{"compound": "Ca3As2 (calcium arsenide)", "space_group": "P-3m1", "method": "r2SCAN+rVV10", "electrons per atom (filled shells, As 4s)": 1.8, "band centre from the valence band top (filled shells, As 4s) [eV]": -9.50, "electrons per atom (filled shells, As 4p)": 5.0, "band centre from the valence band top (filled shells, As 4p) [eV]": -1.41}
{"compound": "Cd2P2O7", "space_group": "P-1", "method": "r²SCAN", "electrons per atom (filled shells, Cd 4d)": 10, "band centre from the valence band top (filled shells, Cd 4d) [eV]": -6.04, "electrons per atom (filled shells, P 3p)": 1.1, "band centre from the valence band top (filled shells, P 3p) [eV]": -5.29, "electrons per atom (filled shells, O 2p)": 5.1, "band centre from the valence band top (filled shells, O 2p) [eV]": -2.98}
{"compound": "intermetallic La2Au7Al12", "space_group": "P-3", "method": "r²SCAN", "electrons per atom (filled shells, La 5d)": 2.2, "band centre from the Fermi level (filled shells, La 5d) [eV]": -2.71, "electrons per atom (filled shells, La 4f)": 0.2, "band centre from the Fermi level (filled shells, La 4f) [eV]": -1.89, "electrons per atom (filled shells, Au 5d)": 9.5, "band centre from the Fermi level (filled shells, Au 5d) [eV]": -6.03}
{"compound": "intermetallic Tm5NiPb3", "space_group": "P63/mcm", "method": "r²SCAN", "electrons per atom (filled shells, Tm 5d)": 2.0, "band centre from the Fermi level (filled shells, Tm 5d) [eV]": -2.13, "electrons per atom (filled shells, Ni 3d)": 8.9, "band centre from the Fermi level (filled shells, Ni 3d) [eV]": -2.16, "electrons per atom (filled shells, Pb 6s)": 1.5, "band centre from the Fermi level (filled shells, Pb 6s) [eV]": -9.10}
{"compound": "intermetallic La4AgAl3", "space_group": "P4/mmm", "method": "r²SCAN", "electrons per atom (filled shells, Al 3p)": 1.9, "band centre from the Fermi level (filled shells, Al 3p) [eV]": -1.38}
{"compound": "Sc2Pd9Te", "space_group": "P4/mmm", "method": "r²SCAN", "electrons per atom (filled shells, Sc 3d)": 1.7, "band centre from the Fermi level (filled shells, Sc 3d) [eV]": -2.66, "electrons per atom (filled shells, Pd 4d)": 9.3, "band centre from the Fermi level (filled shells, Pd 4d) [eV]": -2.76, "electrons per atom (filled shells, Te 5s)": 1.8, "band centre from the Fermi level (filled shells, Te 5s) [eV]": -12.38}
{"compound": "intermetallic Sc2In", "space_group": "P-62m", "method": "r²SCAN", "electrons per atom (filled shells, Sc 3d)": 1.8, "band centre from the Fermi level (filled shells, Sc 3d) [eV]": -1.16, "electrons per atom (filled shells, In 5s)": 1.3, "band centre from the Fermi level (filled shells, In 5s) [eV]": -5.86, "electrons per atom (filled shells, In 5p)": 2.8, "band centre from the Fermi level (filled shells, In 5p) [eV]": -1.96}
{"compound": "PtCu6Zn2", "space_group": "C2/m", "method": "r²SCAN", "electrons per atom (filled shells, Pt 5d)": 9.3, "band centre from the Fermi level (filled shells, Pt 5d) [eV]": -3.50, "electrons per atom (filled shells, Cu 3d)": 9.8, "band centre from the Fermi level (filled shells, Cu 3d) [eV]": -3.07, "electrons per atom (filled shells, Zn 3d)": 10, "band centre from the Fermi level (filled shells, Zn 3d) [eV]": -7.65}
{"compound": "intermetallic Sc4RuPd2In", "space_group": "R-3m", "method": "r²SCAN", "electrons per atom (filled shells, In 5s)": 1.3, "band centre from the Fermi level (filled shells, In 5s) [eV]": -5.94, "electrons per atom (filled shells, In 5p)": 2.7, "band centre from the Fermi level (filled shells, In 5p) [eV]": -2.30}
{"compound": "intermetallic Mg3Pt4Al", "space_group": "P4/mmm", "method": "r²SCAN", "electrons per atom (filled shells, Pt 5d)": 9.3, "band centre from the Fermi level (filled shells, Pt 5d) [eV]": -3.70, "electrons per atom (filled shells, Al 3p)": 2.4, "band centre from the Fermi level (filled shells, Al 3p) [eV]": -5.12}
{"compound": "Zr4Nb2C3Bi3", "space_group": "C2/c", "method": "r²SCAN", "electrons per atom (filled shells, Zr 4d)": 3.0, "band centre from the Fermi level (filled shells, Zr 4d) [eV]": -2.83, "electrons per atom (filled shells, Nb 4d)": 4.1, "band centre from the Fermi level (filled shells, Nb 4d) [eV]": -2.82, "electrons per atom (filled shells, C 2p)": 3.3, "band centre from the Fermi level (filled shells, C 2p) [eV]": -3.71}
{"compound": "hafnium nickel silicide Hf3Ni4Si2", "space_group": "P-62m", "method": "r²SCAN", "electrons per atom (filled shells, Hf 5d)": 3.2, "band centre from the Fermi level (filled shells, Hf 5d) [eV]": -2.77, "electrons per atom (filled shells, Ni 3d)": 8.8, "band centre from the Fermi level (filled shells, Ni 3d) [eV]": -2.17, "electrons per atom (filled shells, Si 3p)": 3.1, "band centre from the Fermi level (filled shells, Si 3p) [eV]": -3.47}